First-principles data

AlLuO₃ [P6₃/mmc]; MACE-MPA-0 (machine-learned potential); volume 11.4 Å³ per atom
Mg2CdWTe6 [I4/m]; DFT (PBEsol); volume 29.4 Å³ per atom
W2Mo [Fmmm], +1.5% uniaxial strain along [010], other dimensions held; EAM (force field); energy relative to the unstrained cell 5.334 meV/atom; uniaxial stress, positive in tension 7.091 GPa
CePd₂Si₂ [I4/mmm], (001) in-plane biaxial strain of -1.6%; DFT (PBEsol); density of states at the Fermi level 1.135 states/eV per atom; energy relative to the unstrained cell 4.746 meV/atom; mean in-plane stress, positive in tension -2.704 GPa
O₆PbSnTi₂ [P4/mmm]; DFT (PBEsol); computed smallest direct gap 1.284 eV
In₃N₆Sc₂Y [Cm]; PW91; mean electron mass 0.20 electron masses
MoNb₃W₂ [P3m1], -1.6% uniaxial deformation along [112̄0]; revPBE; computed band gap 0.00 eV
spinel Co2TiO4 [Fd-3m], at 10 GPa; DFT (PBEsol); volume 9.8 Å³ per atom